First-principles data

At the PBEsol level, hexagonal CaAlSbO (space group P63mc) shows a hole mass (harmonic mean over directions) of 0.290 m_e, a shear modulus (Hill average) of 33.00 GPa, a Young's modulus (Hill average) of 82.90 GPa, an elastic constant C11 of 111.9 GPa and an elastic constant C12 of 42.13 GPa. At the PBEsol level, trigonal ordered MgPbS0.5Se1.5 (space group P3m1) (remark: without LO-TO splitting) shows a highest zone-center phonon of 319 cm⁻¹. At the WC level, tetragonal HfNiSi2 (space group P4/nmm) shows a density of states within about 0.2 eV of the Fermi level of 0.585 states/eV per atom. At the r2SCAN+SOC level, rhombohedral Ga4NP2Bi (space group R3m) shows a formation energy of -0.09 eV per atom. At the HSE06 level, InPO4 (space group I-4) shows a formation energy of -2.12 eV per atom. According to PET-OMAD-S+D3(BJ) (machine-learned potential), triclinic As4S3O (space group P1) (biaxially strained by +3% in the (001) plane, cell otherwise fixed) has an energy relative to the unstrained cell of 10.65 meV/atom and a mean in-plane stress, positive in tension of 2.744 GPa. At the PET-OMAD-S (machine-learned potential) level, tetragonal InB4PAs4 (space group I-4) shows a shear modulus (Hill average) of 81.33 GPa, a Young's modulus (Hill average) of 197.8 GPa, an elastic constant C11 of 205.6 GPa, an elastic constant C12 of 63.30 GPa, an elastic constant C13 of 75.65 GPa and an elastic constant C33 of 206.2 GPa. According to r2SCAN, Rh2GaB2 (space group I4/mmm) has a formation energy of -0.37 eV per atom. According to HSE06, L12 Mg3In has a density of states within about 0.2 eV of the Fermi level of 0.344 states/eV per atom and a mean Fermi velocity of 11.80 10⁵ m/s. According to mBEEF, ScHf2B6 (space group P6/mmm) has a density of states within about 0.2 eV of the Fermi level of 0.149 states/eV per atom. At the PBEsol level, rhombohedral AuLaO2 (space group R-3m) shows a shear modulus (Hill average) of 20.06 GPa, a Young's modulus (Hill average) of 56.66 GPa, an elastic constant C11 of 154.8 GPa, an elastic constant C12 of 68.69 GPa and an elastic constant C13 of 81.69 GPa. At the r2SCAN level, Ta8MnMo (space group P-1) (at 10 GPa) shows a lattice constant a of 5.334 Å, a lattice constant b of 5.339 Å, a lattice constant c of 6.275 Å, a density of 16.27 g/cm³, a mean distance to the nearest neighbour of 2.682 Å and a shortest distance from Mn to its first shell of neighbours of 2.679 Å. At the LDA level, triclinic CF5NS2 (space group P-1) (at 2 gigapascals) shows a calculated band gap of 2.99 eV. According to LDA, tetragonal ordered Mg0.25Cd0.5Zn0.25S (space group P-42m) has a static dielectric constant of 8.6. At the r2SCAN level, LaAgCdAs2 (space group P3m1) shows a formation energy of -0.84 eV per atom. At the SevenNet-l3i5 (machine-learned potential) level, SrTaPt (space group P4/nmm) (remark: doubtful: it relaxed to a cell whose proportions differ from the given one's by over 8%) shows a formation energy of -0.42 eV per atom.